HfZrAsP (#186), Zr-site Ti (TiZr), 1/8 substitution
functional: hybrid DFT (HSE06)
D(E) averaged from about 0.4 eV below to about 0.4 eV above E_F: 0.220 states/eV per atom

IrAgCu₂Al₄ (#156), neutral Al-on-Ir antisite (AlIr), 32-atom supercell
functional: OFR2
D(E) averaged from about 0.4 eV below to about 0.4 eV above E_F: 0.260 states/eV per atom

Sc₄Ge₂N (#139)
functional: BEEF-vdW
D(E) averaged from about 0.4 eV below to about 0.4 eV above E_F: 0.677 states/eV per atom

TaZn3 (P4/mmm), W substituting for Ta, 1 in 8
functional: DFT (r2SCAN)
D(E) averaged from about 0.4 eV below to about 0.4 eV above E_F: 0.256 states/eV per atom

Y₄Zn₃In (#166), In-site Al (AlIn), 1/4 substitution
functional: DFT (PBEsol)
D(E) averaged from about 0.4 eV below to about 0.4 eV above E_F: 0.817 states/eV per atom

Sc₂Rh₅CuB₂ (#127)
functional: DFT (r2SCAN)
D(E) averaged from about 0.4 eV below to about 0.4 eV above E_F: 0.468 states/eV per atom

SnSi₅C₃Ge₃ (#25)
functional: HSEsol
D(E) averaged from about 0.4 eV below to about 0.4 eV above E_F: 0.049 states/eV per atom

TaGe₂ (#153), Ge-site Bi (BiGe), 1/18 substitution
functional: hybrid DFT (HSE06)
D(E) averaged from about 0.4 eV below to about 0.4 eV above E_F: 0.260 states/eV per atom